Calculated properties

Compound  Symmetry  Method  Remark  net magnetization [Bohr magnetons per atom]
Mn3GaAs  P4/nmm  DFT-r2SCAN  -  0.00
pyrochlore Y2V2O7  -  r2SCAN+U  the magnetic order is undecided  0.18